Calculations on Zr5AlPb2 (I4/mcm) with GGA-PBEsol yield a lowest q = 0 optical phonon frequency ν_opt (minus sign if imaginary) of 57.25 1/cm. Calculations on Cu_Ta (site 1 of 2) in SrTa4O11 (P6322, hexagonal) (1 out of 8) with HSE yield a substitution energy E_sub of 14.60 eV. Calculations on SrRh2Al2 (P4/nmm) with GGA-PBEsol yield a formation energy from the elements of -0.70 eV per atom. With HSE, we obtain for a (100)-oriented surface of Hf2RuAu6 (C2/m, monoclinic) (t_film = 12.0 Å) (remark: doubtful: it includes the strain energy of another functional's geometry) a surface energy σ of 1.32 J/m².